{"formula": "crystalline Nb₃YC₄ electrode on a-HfSiO₄", "xc": "DFT-r2SCAN", "remark": "a learned potential made the glass", "work function of the separated electrode [eV]": 3.131, "work per unit area to separate the interface without relaxation [J/m^2]": 1.306}
{"formula": "Bi in place of As or P at the interface of In0.5Al0.5As on InP(001)", "case": "1.43×10¹⁴ per cm²", "xc": "DFT-HSE06", "segregation energy E_seg from the InP interior [eV]": -0.04, "segregation energy E_seg from the In₀.₅Al₀.₅As interior [eV]": -0.09, "dopant energy in bulk In₀.₅Al₀.₅As relative to bulk InP [eV]": 0.05, "shift in band alignment of In₀.₅Al₀.₅As with respect to InP [eV]": -0.01}
{"formula": "baddeleyite-type HfO₂(001) covered by Ni(111)", "xc": "r2SCAN+rVV10", "equilibrium interfacial distance d0 [Å]": 1.43}
{"formula": "Cmmm Ta5B6(111) on P63/mmc NbSe2(0001)", "xc": "r2SCAN+rVV10", "work of separation W_sep [J/m^2]": 1.57, "shortest nearest-neighbor distance across the interface [Å]": 2.09, "V_CPD [eV]": -1.33}
{"formula": "Cu(100) (Fm3̄m)/Li₃NbO₄(100) (I4̄3m) junction", "xc": "r2SCAN+rVV10", "remark": "this method failed a lab check: work of separation", "work of separation W_sep [J/m^2]": 0.69}
{"formula": "P-3m1 Mg(OH)2(0001) on Fm-3m Rh(111)", "xc": "r2SCAN+rVV10", "remark": "this method missed its lab check", "film material's bulk static relative permittivity normal to the interface": 4.10, "electronic contribution to the film material's bulk dielectric constant along the normal": 2.56}
{"formula": "NiSi(111) covered by Pt(111)", "xc": "r2SCAN+rVV10", "equilibrium interfacial distance d0 [Å]": 1.64}
{"formula": "substitutional S on the Si site at the C54-TiSi₂(311)/Si(111) interface", "case": "1.3×10¹⁴ per cm²", "xc": "DFT-r2SCAN", "remark": "the contact is strongly strained; a lone dopant may differ; an idealized interface; this method failed its lab check", "E(Si site, interior of Si) − E(main interface site) [eV]": 1.97, "energy at the substitutional site in the sixth Si atomic layer relative to the main interface site [eV]": 1.85, "energy difference ΔE (substitutional site in the 3rd Si atomic plane minus main interfacial site) [eV]": 1.38, "E(Si site, 2nd atomic layer of Si) − E(main interface site) [eV]": 0.34, "ΔE vs. main interface site (Si site, atomic layer 1 of Si) [eV]": 0.82, "E(X_Si, C54-TiSi₂ layer 1) − E(X, main interface site) [eV]": 0.00}
{"formula": "Sc₅Si₃(101̄0) (P6₃/mcm)/CuAlS₂(101) (I4̄2d) junction", "xc": "r2SCAN+rVV10", "shortest nearest-neighbor distance across the interface [Å]": 2.24, "interfacial dipole energy [eV]": -1.25}
{"formula": "a-Y₀.₉Si₀.₁O₁.₅₅ on MoS₂ monolayer", "xc": "dielectric-dependent PBE0", "remark": "a learned potential made the glass; this method failed its lab check", "computed Eg (insulator) [eV]": 6.023}
{"formula": "WSi₂N₄ monolayer contacted by TiTe₂", "xc": "r2SCAN+rVV10", "energy per unit area to separate the interface into unrelaxed slabs [J/m^2]": 0.280, "monolayer–substrate separation [Å]": 3.572, "contact work function [eV]": 5.025, "vacuum level shift on adding the 2D layer [eV]": -0.168}
{"formula": "NiSb₂/6H-SiC(0001̄) stack", "xc": "DFT-r2SCAN", "interfacial energy [J/m^2]": 1.73}
{"formula": "a-B₀.₈Y₀.₂O₁.₅ on GaN", "xc": "dielectric-dependent PBE0", "remark": "a learned potential made the glass", "computed Eg (insulator) [eV]": 8.433}
{"formula": "GaSe(0001) (P6₃/mmc)/InSbS₃(001) (Pnma) heterojunction", "xc": "r2SCAN+rVV10 with HSE06 band edges", "valence band offset (GaSe relative to InSbS₃) [eV]": 1.06, "conduction band offset (GaSe relative to InSbS₃) [eV]": 0.70}
{"formula": "F-43m AlSb(110) on Pnma LaLuO3(001)", "xc": "r2SCAN+rVV10", "work of separation W_sep [J/m^2]": 1.91, "shortest nearest-neighbor distance across the interface [Å]": 1.77, "interfacial dipole energy [eV]": 1.98}
{"formula": "Bi₂GeTe₄(0001) (R3̄m)/PbCl₂(001) (Pnma) junction", "xc": "r2SCAN+rVV10", "work of separation W_sep [J/m^2]": 0.30, "shortest nearest-neighbor distance across the interface [Å]": 3.58, "interfacial dipole energy [eV]": -0.02}
{"formula": "HfZrO₄(101) (P1̄) [baddeleyite (-101)]/AlInN₂(110) (Pmc2₁) [wurtzite (10-10)] junction", "xc": "r2SCAN+rVV10", "work of separation W_sep [J/m^2]": 2.18, "shortest nearest-neighbor distance across the interface [Å]": 1.84, "interfacial dipole energy [eV]": -0.08}
{"formula": "Si(001)/TiSi(101) heterointerface with Bi atoms occupying Si sites", "case": "0.84×10¹⁴ per cm²", "xc": "DFT-r2SCAN", "remark": "a nearly equal site gives another shift; an idealized interface; this method failed its lab check", "dopant segregation energy (interface minus Si bulk) [eV]": -0.83, "segregation energy E_seg from the TiSi interior [eV]": -2.22, "ΔΦBn (doped − undoped) [eV]": -0.16}
{"formula": "BaTi₂O₅(001) (C2)/Bi₂TeO₆(111) (Cmce) heterojunction", "xc": "r2SCAN+rVV10 with HSE06 band edges", "valence band offset (BaTi₂O₅ relative to Bi₂TeO₆) [eV]": 0.58, "conduction band offset (BaTi₂O₅ relative to Bi₂TeO₆) [eV]": 1.19}
{"formula": "Pbca HfO2(010) on Pca21 ZrO2(100)", "xc": "r2SCAN+rVV10 with HSE06 band edges", "valence band offset (HfO₂ relative to ZrO₂) [eV]": -0.29, "conduction band offset (HfO₂ relative to ZrO₂) [eV]": 0.22}
{"formula": "Ba₃Cr electrode on a-HfO₂", "xc": "r2SCAN with HSE06 band edges", "remark": "a learned potential made the glass; doubtful", "hole Schottky barrier [eV]": 4.627}
{"formula": "InP/MgSe on InP(110)", "xc": "HSE06 + SOC", "remark": "this method failed a lab check: barrier for electrons", "conduction band offset (MgSe relative to InP) [eV]": 0.751}
{"formula": "crystalline Nb3ZrN4 on amorphous ZrO2", "xc": "r2SCAN with HSE06 band edges", "remark": "a learned potential made the glass; doubtful", "hole Schottky barrier [eV]": 4.191}
{"formula": "Si(111)/ZrSi(001) heterointerface with In atoms occupying Si sites", "case": "0.49×10¹⁴ per cm²", "xc": "DFT-r2SCAN", "remark": "an idealized interface; this method failed its lab check", "ΔΦBn (doped − undoped) [eV]": 0.09}